Relaxed structures from a DFT study of the reaction O-B(OEt)2* + H2O → O-B(OH)(OEt)* + EtOH (co-reactant's ligand exchange; following O-H* + B(OEt)3 → O-B(OEt)2* + EtOH; the grafted B is bonded to one O of the surface) on α-cristobalite SiO2(101) with 4.9 single silanols per nm²

They can include metastable forms, forms that only their symmetry keeps from distorting, and reference structures, such as a clean host or a free molecule. Many lattices were held, and may come from another functional. Learned potentials proposed many of the starting structures, and made any amorphous part.

A slab (1 B, 2 C, 21 H, 66 O and 32 Si atoms), relaxed in r2SCAN+rVV10 with the first 40 atoms held:
122
Lattice="12.8567 0 0 -2.0524 12.6918 0 0 0 25" pbc="T T F"
H 7.08 2.814 6
H 3.353 5.987 6
H -0.375 9.16 6
H 8.755 12.333 6
H 1.73 0.184 6.474
H 10.859 3.357 6.474
H 7.132 6.53 6.474
H 3.405 9.703 6.474
O 5.86 1.102 7.332
O 2.133 4.275 7.332
O 11.262 7.448 7.332
O 7.535 10.621 7.332
Si 6.589 2.542 7.355
Si 2.862 5.715 7.355
Si -0.866 8.888 7.355
Si 8.264 12.061 7.355
Si 2.254 0.295 7.843
O 9.267 0.518 7.774
Si 11.383 3.467 7.843
O 5.539 3.691 7.774
Si 7.656 6.64 7.843
O 1.812 6.864 7.774
Si 3.929 9.813 7.843
O 10.941 10.037 7.774
O 0 2.816 7.898
O 9.129 5.989 7.898
O 5.402 9.162 7.898
O 1.675 12.335 7.898
Si 5.232 0.017 8.345
O 2.383 1.84 8.29
Si 1.505 3.19 8.345
O 11.512 5.013 8.29
Si 10.634 6.363 8.345
O 7.785 8.186 8.29
Si 6.907 9.536 8.345
O 4.058 11.358 8.29
O 7.806 2.577 8.414
O 4.078 5.75 8.414
O 0.351 8.923 8.414
O 9.481 12.096 8.414
Si 5.38 4.893 8.85
Si 10.775 11.238 8.848
Si 9.11 1.722 8.851
O 10.41 2.679 8.863
O 6.68 5.849 8.864
Si 1.65 8.064 8.852
O 2.952 9.022 8.868
O -0.771 12.186 8.869
O 1.539 3.833 9.823
O 10.684 7.024 9.812
O 6.905 10.172 9.829
O 5.241 0.604 9.854
O 5.197 4.304 10.343
O 1.448 7.477 10.345
O 10.521 10.666 10.336
O 8.948 1.159 10.353
O 0.151 2.115 11.236
O 9.209 5.351 11.182
Si 9.999 6.762 11.242
Si 4.616 0.401 11.329
Si 0.883 3.56 11.265
O 5.435 8.567 11.298
Si 6.253 9.966 11.292
O 1.729 11.703 11.375
O 3.624 1.64 11.645
O -0.168 4.739 11.606
O 8.976 7.962 11.574
O 5.284 11.205 11.643
Si 9.442 1.397 11.879
Si 5.699 4.551 11.864
Si 1.933 7.657 11.88
Si 11.043 10.827 11.856
O -0.35 10.159 11.98
O 10.907 0.766 12.13
O 7.167 3.929 12.112
O 3.404 7.041 12.098
O 9.578 2.969 12.239
O 5.819 6.123 12.199
Si 8.711 4.325 12.34
O 2.033 9.22 12.285
O -1.648 12.379 12.278
Si 12.463 1.091 12.377
O 2.043 3.611 12.393
O 11.154 6.757 12.376
Si 4.936 7.467 12.384
O 7.439 9.943 12.393
Si 1.159 10.572 12.375
O 5.769 0.413 12.46
Si -0.395 5.877 12.739
Si 8.742 9.061 12.743
O 8.379 0.668 12.834
Si 3.386 2.791 12.76
O 4.652 3.79 12.838
O 0.884 6.865 12.829
O 10.019 10.055 12.843
Si 5.096 12.313 12.825
O -0.149 1.776 13.838
O 8.925 5.052 13.788
O 5.066 8.046 13.891
O 1.208 11.136 13.894
H 9.826 5.001 14.144
H 0.761 1.746 14.166
O 3.039 2.135 14.213
O -0.757 5.171 14.163
H 8.629 7.357 14.185
H 5.945 8.307 14.194
O 8.436 8.304 14.151
H -0.389 4.295 14.327
O 5.049 11.68 14.296
H -0.729 8.556 14.512
H 3.701 1.565 14.615
H 4.268 11.186 14.61
H -1.033 10.97 15.033
B 1.54 10.633 15.123
H 10.605 8.781 15.382
O 2.878 10.485 15.409
C -1.165 8.852 15.471
C -0.768 10.264 15.829
O 0.647 10.33 16.088
H -0.827 8.152 16.238
H 3.026 10.083 16.271
H -1.255 10.59 16.751
